DFT results

Task: estimate the r2SCAN+rVV10 result for a (0001)-cut slab of B4 (wurtzite, P63mc) GaN with 4 cationic layers and vacuum on both sides (2×2 cell, with 1 × (N³⁻ added on the positive face and N³⁻ taken off on the negative face) per 35 Å² cell) (remark: not checked against measurements).
Answer: mean bond length of N bound to 3 cations (at the polarization's positive face) 1.99 Å, mean Bader charge of N bound to 3 cations (at the polarization's positive face) -1.36 e, mean bond length of N bound to 4 cations (at the polarization's positive face) 1.97 Å and mean Bader charge of N bound to 4 cations (at the polarization's positive face) -1.58 e

Q: What does r2SCAN+rVV10 give for a free-standing (10-10) film of 6 cation layers cut from wurtzite (P63mc) AlN (2×1 cell, with 1 H2O taken up on each face per 31 Å² cell) (remark: not checked against measurements)?
A: The mean bond length of N bound to 3 cations (at the surface) is 1.82 Å, the mean Bader charge of N bound to 3 cations (at the surface) is -2.34 e, the mean bond length of N bound to 4 cations (at the surface) is 1.91 Å, the mean Bader charge of N bound to 4 cations (at the surface) is -2.40 e, the mean bond length of NH2 bound to 2 cations (at the surface) is 2.05 Å and the mean Bader charge of NH2 bound to 2 cations (at the surface) is -0.81 e.